FeRu2Ir8 (Cm) | hybrid DFT (HSE06) (remark: not the ground state) | net spin moment: 0.31 μ_B/atom
triclinic Pd$_{2}$NiCo$_{3}$Fe$_{2}$ (P$\bar{1}$, No. 2) | DFT-PBEsol | net spin moment: 1.46 μ_B/atom
trigonal GaMnMoC (P$\bar{3}$m1, No. 164) | DFT-PBEsol | net spin moment: 0.54 μ_B/atom
Heusler AlFe$_{2}$Mn(110) surface, 7.9 Å film | vdW-DF-cx (remark: not the ground state) | net spin moment: 0.88 μ_B/atom
trigonal NiPdCo$_{4}$(11$\bar{2}$0) surface (P3m1, No. 156), 6.3 Å film | DFT (r2SCAN) | net spin moment: 1.46 μ_B/atom
Mn$_{2}$Ge, (10$\bar{1}$0)-oriented film, about 14 Å thick | DFT-PBEsol | net spin moment: 1.51 μ_B/atom
Fe4PdNi5 (Pmmm) | DFT (LDA) | net spin moment: 1.41 μ_B/atom
cubic AlCo$_{2}$Mo(110) surface (Fm$\bar{3}$m, No. 225), 6.2 Å film | DFT (r2SCAN) | net spin moment: 0.66 μ_B/atom